Simulation summary

Q: What does r²SCAN+SOC give for Rb4Ac3BiS8 (space group R-3m)?
A: The spin splitting of the valence band is 0.00 meV, the coefficient α of the SOC-induced valence-band spin splitting is 0.00 eV Å, the SOC-induced conduction-band spin splitting is 0.00 meV and the conduction-band spin-splitting constant α is 0.00 eV Å.

Task: estimate the r²SCAN+SOC result for orthorhombic CsSc(SeO3)2 (space group Pnma, No. 62).
Answer: spin splitting of the valence band 0.00 meV, coefficient α of the SOC-induced valence-band spin splitting 0.00 eV Å, SOC-induced conduction-band spin splitting 0.00 meV and conduction-band spin-splitting constant α 0.00 eV Å

Q: What does r²SCAN+SOC give for tetragonal Ag2AlBSe4 (space group I-4, No. 82)?
A: The spin splitting of the valence band is 21 meV and the SOC-induced conduction-band spin splitting is 0.00 meV.

Q: What does r²SCAN+SOC give for cubic CsRbKBi (space group F-43m, No. 216)?
A: The spin splitting of the valence band is 0.00 meV, the coefficient α of the SOC-induced valence-band spin splitting is 0.05 eV Å and the SOC-induced conduction-band spin splitting is 0.00 meV.

Task: estimate the r²SCAN+SOC result for triclinic (C10H6)(C8H4N2) (space group P-1, No. 2).
Answer: spin splitting of the valence band 0.00 meV, coefficient α of the SOC-induced valence-band spin splitting 0.00 eV Å, SOC-induced conduction-band spin splitting 0.00 meV and conduction-band spin-splitting constant α 0.00 eV Å

Q: What does r²SCAN+SOC give for Ba2SrMoO6 (space group I4/m)?
A: The spin splitting of the valence band is 0.00 meV, the coefficient α of the SOC-induced valence-band spin splitting is 0.00 eV Å, the SOC-induced conduction-band spin splitting is 0.00 meV and the conduction-band spin-splitting constant α is 0.00 eV Å.

Task: estimate the r²SCAN+SOC result for monoclinic CsRbHfSe3 (space group C2/c, No. 15).
Answer: spin splitting of the valence band 0.00 meV, coefficient α of the SOC-induced valence-band spin splitting 0.00 eV Å, SOC-induced conduction-band spin splitting 0.00 meV and conduction-band spin-splitting constant α 0.00 eV Å

Q: What does r²SCAN+SOC give for monoclinic Rb3La2YO6 (space group C2/m, No. 12)?
A: The spin splitting of the valence band is 0.00 meV, the coefficient α of the SOC-induced valence-band spin splitting is 0.00 eV Å, the SOC-induced conduction-band spin splitting is 0.00 meV and the conduction-band spin-splitting constant α is 0.00 eV Å.

Q: What does r²SCAN+SOC give for triclinic C15H10N2OS (space group P-1, No. 2)?
A: The spin splitting of the valence band is 0.00 meV, the coefficient α of the SOC-induced valence-band spin splitting is 0.00 eV Å, the SOC-induced conduction-band spin splitting is 0.00 meV and the conduction-band spin-splitting constant α is 0.00 eV Å.

Q: What does r²SCAN+SOC give for monoclinic FrNH2 (space group P2_1/m, No. 11)?
A: The spin splitting of the valence band is 0.00 meV, the coefficient α of the SOC-induced valence-band spin splitting is 0.00 eV Å, the SOC-induced conduction-band spin splitting is 0.00 meV and the conduction-band spin-splitting constant α is 0.00 eV Å.

Task: estimate the r²SCAN+SOC result for triclinic C26H22O10 (space group P-1, No. 2).
Answer: spin splitting of the valence band 0.00 meV, coefficient α of the SOC-induced valence-band spin splitting 0.00 eV Å, SOC-induced conduction-band spin splitting 0.00 meV and conduction-band spin-splitting constant α 0.00 eV Å

Task: estimate the r²SCAN+SOC result for triclinic KMg3AlSi3O10(OH)2 (space group P1, No. 1).
Answer: spin splitting of the valence band 0.00 meV and SOC-induced conduction-band spin splitting 0.00 meV